First-principles data

Calculations on the etch step (*Si)2(*SiF)SiF + Cl2(g) → (*Si)2SiClF + *SiClF (Cl2 breaking the Si-Si dimer bond) on Si(100)-(2×1), with one F on each dimer atom (1.18 nm² cell) with HSE06-D3(BJ)//r²SCAN+rVV10 (remark: its k-points omit Γ, so the gap may be too wide; the molecule's second half may instead land elsewhere or escape) yield a calculated E_gap (thin slab, incl. surface states, products adsorbed) of 1.92 eV.
Calculations on the reaction Sn-O-H* + Zr(NMe2)4 → Sn-O-Zr(NMe2)3* + HNMe2 (next cycle's ligand exchange; following O-H* + SnCl4 → O-SnCl3* + HCl and then O-SnCl3* + H2O → O-SnCl2(OH)* + HCl and then O-SnCl2(OH)* + H2O → O-SnCl(OH)2* + HCl and then O-SnCl(OH)2* + H2O → O-Sn(OH)3* + HCl; the grafted Sn is bonded to one O and one OH of the surface) on SiO2(101) (α-cristobalite, 4.9 single silanols/nm²) (1.63 nm² cell) with r²SCAN+rVV10 (remark: the starting surface has a lower form) yield a calculated gap between the highest occupied and lowest unoccupied levels of the unreacted thin slab (surface states included) of 4.95 eV and a calculated E_gap (thin slab, incl. surface states, after reaction, any gas product removed) of 3.74 eV.